DFT results

compound  space group  case  method  electron mobility at 300 K (AMSET) [cm²/Vs]  S (AMSET, n_e = 10¹⁹ cm⁻³, T = 300 K) [μV/K]  AMSET-calculated power factor (PF) at 300 K, maximised over electron concentration [μW/(cm K²)]  measured
Zn26SnO27  F-43m  temperature: 300, carriers: electrons, doping: 19  AMSET in r2SCAN  11  -441  29.6  -
GeSb4Se8  F-43m  temperature: 300, carriers: electrons, doping: 19  AMSET in r2SCAN with spin-orbit coupling  145  -227  38.5  -
CuIn3Se5  P1  temperature: 300, carriers: electrons, doping: 19  AMSET in r2SCAN with spin-orbit coupling  620  -84  6.9  CuIn3Se5 (phase not stated): electron mobility 3.4 cm²/(V s) (film, 7e+17 carriers per cm³, n-type, contains about 3 at.% Na)